Relaxed structures from a DFT study of Ir(acac)(CO)2 adsorbed on Ir(211) precovered with 7.7 NH per nm²

They can include metastable forms and reference structures, such as a clean host or a free molecule. Learned potentials proposed many of the starting structures, and made any amorphous part.

A slab (C7H21Ir121N14O4), relaxed in rev-vdW-DF2 with the first 60 atoms held:
167
Lattice="13.643 0 0 -2.7286 13.3674 0 0 0 27.5" pbc="T T F"
Ir 6.822 0 6
Ir -0.273 1.337 6
Ir 6.276 2.674 6
Ir -0.819 4.01 6
Ir 5.73 5.347 6
Ir -1.364 6.684 6
Ir 5.184 8.02 6
Ir -1.91 9.357 6
Ir 4.639 10.694 6
Ir -2.456 12.031 6
Ir 2.183 0.446 6.788
Ir 8.732 1.782 6.788
Ir 1.637 3.119 6.788
Ir 8.186 4.456 6.788
Ir 1.091 5.792 6.788
Ir 7.64 7.129 6.788
Ir 0.546 8.466 6.788
Ir 7.094 9.803 6.788
Ir 0 11.139 6.788
Ir 6.549 12.476 6.788
Ir 11.187 0.891 7.575
Ir 4.093 2.228 7.575
Ir 10.642 3.565 7.575
Ir 3.547 4.901 7.575
Ir 10.096 6.238 7.575
Ir 3.002 7.575 7.575
Ir 9.55 8.912 7.575
Ir 2.456 10.248 7.575
Ir 9.004 11.585 7.575
Ir 1.91 12.922 7.575
Ir 0 0 8.363
Ir 6.549 1.337 8.363
Ir -0.546 2.674 8.363
Ir 6.003 4.01 8.363
Ir -1.091 5.347 8.363
Ir 5.457 6.684 8.363
Ir -1.637 8.02 8.363
Ir 4.912 9.357 8.363
Ir -2.183 10.694 8.363
Ir 4.366 12.031 8.363
Ir 9.004 0.446 9.151
Ir 1.91 1.782 9.151
Ir 8.459 3.119 9.151
Ir 1.364 4.456 9.151
Ir 7.913 5.792 9.151
Ir 0.819 7.129 9.151
Ir 7.367 8.466 9.151
Ir 0.273 9.803 9.151
Ir 6.822 11.139 9.151
Ir -0.273 12.476 9.151
Ir 4.366 0.891 9.938
Ir 10.914 2.228 9.938
Ir 3.82 3.565 9.938
Ir 10.369 4.901 9.938
Ir 3.274 6.238 9.938
Ir 9.823 7.575 9.938
Ir 2.729 8.912 9.938
Ir 9.277 10.248 9.938
Ir 2.183 11.585 9.938
Ir 8.732 12.922 9.938
Ir 6.813 0.005 10.697
Ir 13.35 1.333 10.717
Ir 6.265 2.669 10.704
Ir 12.809 4.01 10.721
Ir 5.715 5.349 10.688
Ir 12.269 6.674 10.712
Ir 5.169 8.019 10.71
Ir 11.721 9.355 10.71
Ir 4.628 10.688 10.702
Ir 11.169 12.032 10.721
Ir 1.645 3.115 11.44
Ir 0.54 8.466 11.427
Ir 2.156 0.426 11.501
Ir 8.724 1.785 11.479
Ir 8.159 4.451 11.479
Ir 1.103 5.798 11.458
Ir 7.61 7.153 11.54
Ir 7.079 9.801 11.493
Ir -0.01 11.152 11.503
Ir 6.539 12.485 11.511
Ir 9.579 8.907 12.236
Ir 1.923 12.93 12.249
Ir 11.182 0.9 12.344
Ir 4.085 2.212 12.284
Ir 10.639 3.565 12.289
Ir 3.51 4.897 12.307
Ir 10.11 6.251 12.263
Ir 2.966 7.572 12.327
Ir 2.448 10.248 12.29
Ir 8.98 11.602 12.321
Ir 5.943 4.02 13.036
Ir 4.299 12.019 13.046
Ir 6.498 1.325 13.109
Ir 13.079 2.641 13.113
Ir 12.482 5.32 13.144
Ir 5.446 6.639 13.07
Ir 11.959 8.031 13.133
Ir 4.849 9.333 13.099
Ir -2.181 10.72 13.086
Ir 10.906 13.342 13.149
Ir 1.904 1.781 13.793
Ir 7.79 5.757 13.843
Ir 0.28 9.763 13.758
Ir 8.96 0.45 13.928
Ir 8.417 3.123 13.903
Ir 1.402 4.457 13.916
Ir 7.349 8.397 13.944
Ir 6.746 11.164 13.891
Ir -0.302 12.47 13.932
Ir 0.83 7.137 13.951
Ir 4.315 0.91 14.602
Ir 10.95 2.261 14.622
Ir 10.277 4.885 14.622
Ir 9.805 7.576 14.626
Ir 9.275 10.203 14.649
Ir 2.154 11.599 14.643
Ir 3.995 3.591 14.727
Ir 3.425 6.207 14.732
Ir 2.794 8.873 14.725
N 7.531 1.569 14.805
N 0.568 2.834 14.782
N -0.036 5.548 14.793
N -0.582 8.302 14.804
N 5.921 9.549 14.767
Ir 8.814 12.957 14.944
N 8.376 4.543 15.342
Ir -2.422 11.873 15.449
N 6.847 12.55 15.356
N 8.471 8.647 15.64
N 0.831 12.741 15.628
H 7.04 1.593 15.714
H 0.069 2.792 15.688
H -0.429 5.48 15.742
H 5.515 9.385 15.7
H -0.964 8.188 15.751
N 10.637 6.333 15.919
N 4.815 2.256 15.968
N 3.691 7.678 16.013
N 2.725 10.349 15.976
N 3.692 4.884 16.163
H 7.972 4.43 16.279
C 9.221 11.317 16.305
H 6.422 12.438 16.287
O 11.92 2.941 16.372
H 8.14 8.667 16.615
C -1.524 10.711 16.573
H 0.472 12.673 16.587
C 11.068 1.953 16.706
C 11.697 0.593 16.825
H 4.45 5.056 16.843
H 4.37 2.199 16.897
H 10.224 6.258 16.862
O 0.424 0.053 16.997
H 3.288 7.548 16.953
H 2.605 10.335 16.995
O -1.005 9.998 17.337
C 13.074 0.675 17.421
H 9.064 1.584 17.436
H 9.537 3.312 17.351
O 8.874 11.154 17.453
H 8.386 13.33 17.527
C 9.888 2.299 17.581
H 13.091 2.581 18.406
C 13.276 1.524 18.646
H 10.179 2.263 18.648
H 0.652 1.4 19.029
H 12.548 1.232 19.419

A slab (C7H21Ir121N14O4), relaxed in rev-vdW-DF2 with the first 60 atoms held:
167
Lattice="13.643 0 0 -2.7286 13.3674 0 0 0 32.5" pbc="T T F"
Ir 6.822 0 6
Ir -0.273 1.337 6
Ir 6.276 2.674 6
Ir -0.819 4.01 6
Ir 5.73 5.347 6
Ir -1.364 6.684 6
Ir 5.184 8.02 6
Ir -1.91 9.357 6
Ir 4.639 10.694 6
Ir -2.456 12.031 6
Ir 2.183 0.446 6.788
Ir 8.732 1.782 6.788
Ir 1.637 3.119 6.788
Ir 8.186 4.456 6.788
Ir 1.091 5.792 6.788
Ir 7.64 7.129 6.788
Ir 0.546 8.466 6.788
Ir 7.094 9.803 6.788
Ir 0 11.139 6.788
Ir 6.549 12.476 6.788
Ir 11.187 0.891 7.575
Ir 4.093 2.228 7.575
Ir 10.642 3.565 7.575
Ir 3.547 4.901 7.575
Ir 10.096 6.238 7.575
Ir 3.002 7.575 7.575
Ir 9.55 8.912 7.575
Ir 2.456 10.248 7.575
Ir 9.004 11.585 7.575
Ir 1.91 12.922 7.575
Ir 0 0 8.363
Ir 6.549 1.337 8.363
Ir -0.546 2.674 8.363
Ir 6.003 4.01 8.363
Ir -1.091 5.347 8.363
Ir 5.457 6.684 8.363
Ir -1.637 8.02 8.363
Ir 4.912 9.357 8.363
Ir -2.183 10.694 8.363
Ir 4.366 12.031 8.363
Ir 9.004 0.446 9.151
Ir 1.91 1.782 9.151
Ir 8.459 3.119 9.151
Ir 1.364 4.456 9.151
Ir 7.913 5.792 9.151
Ir 0.819 7.129 9.151
Ir 7.367 8.466 9.151
Ir 0.273 9.803 9.151
Ir 6.822 11.139 9.151
Ir -0.273 12.476 9.151
Ir 4.366 0.891 9.938
Ir 10.914 2.228 9.938
Ir 3.82 3.565 9.938
Ir 10.369 4.901 9.938
Ir 3.274 6.238 9.938
Ir 9.823 7.575 9.938
Ir 2.729 8.912 9.938
Ir 9.277 10.248 9.938
Ir 2.183 11.585 9.938
Ir 8.732 12.922 9.938
Ir 6.804 0 10.689
Ir 13.35 1.341 10.706
Ir 6.26 2.672 10.718
Ir 12.812 4.008 10.721
Ir 5.711 5.343 10.712
Ir 12.264 6.676 10.706
Ir 5.174 8.011 10.71
Ir 11.714 9.362 10.704
Ir 4.612 10.69 10.714
Ir 11.177 12.026 10.713
Ir 8.177 4.452 11.434
Ir 7.072 9.801 11.45
Ir 2.162 0.438 11.493
Ir 8.704 1.776 11.508
Ir 1.63 3.121 11.457
Ir 1.08 5.788 11.465
Ir 7.613 7.15 11.548
Ir 0.515 8.464 11.479
Ir -0.004 11.134 11.451
Ir 6.521 12.475 11.498
Ir 11.203 0.895 12.253
Ir 4.089 2.232 12.281
Ir 10.634 3.564 12.313
Ir 3.522 4.896 12.327
Ir 10.088 6.241 12.297
Ir 2.991 7.573 12.307
Ir 9.57 8.921 12.269
Ir 2.448 10.228 12.28
Ir 9.002 11.588 12.294
Ir 1.908 12.922 12.267
Ir 13.615 -0.001 13.075
Ir 6.548 1.29 13.085
Ir 12.492 5.362 13.148
Ir 5.432 6.669 13.073
Ir 11.984 8.042 13.075
Ir 4.856 9.336 13.127
Ir 4.344 12.065 13.085
Ir 13.039 2.64 13.17
Ir 5.941 3.976 13.186
Ir 11.405 10.702 13.175
Ir 8.976 0.416 13.837
Ir 1.894 1.758 13.823
Ir 8.419 3.115 13.812
Ir 7.88 5.742 13.813
Ir 0.808 7.184 13.81
Ir 0.264 9.774 13.829
Ir 6.758 11.122 13.804
Ir 1.369 4.468 13.913
Ir -0.222 12.538 13.856
Ir 7.355 8.382 13.975
Ir 4.39 0.822 14.622
Ir 10.834 2.201 14.634
Ir 9.84 7.562 14.635
Ir 2.226 11.661 14.606
Ir 3.824 3.585 14.725
Ir 10.429 4.859 14.739
Ir 3.375 6.191 14.738
Ir 2.682 8.928 14.712
Ir 9.277 10.263 14.683
Ir 8.723 12.917 14.656
N 0.547 2.834 14.816
N 7.084 4.206 14.845
N -0.011 5.673 14.798
N 5.941 9.572 14.789
N -1.042 10.958 14.796
N 10.032 0.634 15.595
N 8.526 8.677 15.648
H -0.399 5.588 15.745
H 5.541 9.445 15.727
H 0.154 2.787 15.764
H 6.703 4.1 15.791
H -1.414 10.901 15.751
N 4.5 2.184 15.927
N 3.516 7.686 15.949
N 10.443 6.339 15.989
N 2.662 10.43 15.968
N 9.236 11.66 16.045
N 11.027 3.511 16.082
N 3.527 4.876 16.202
H 9.732 0.573 16.575
H 8.221 8.579 16.624
H 7.067 0.318 16.862
H 10.476 3.405 16.947
H 4.29 5.019 16.885
H 8.745 11.572 16.947
H 4.573 2.215 16.95
H 10.3 6.33 17.005
H 3.442 7.667 16.973
H 2.923 10.475 16.961
H 5.303 12.245 17.263
H -0.178 12.879 17.28
H 2.109 13.326 17.287
C 4.72 13.077 17.693
C 2.286 12.763 18.203
H 8.13 0.303 18.324
C -0.21 12.559 18.332
H -0.867 11.686 18.447
C 3.617 12.52 18.548
H 2.081 0.01 18.928
C 1.161 12.241 18.856
O 4.016 11.808 19.551
O 1.192 11.486 19.9
Ir 2.842 10.815 20.889
C 4.335 10.213 21.78
C 1.775 9.894 22.075
O 5.284 9.835 22.323
O 1.092 9.316 22.807
